DFT results

## Ba4Ti3O10 [I4/mmm]
G0W0 with spin-orbit coupling results
theoretical electronic band gap: 3.42 eV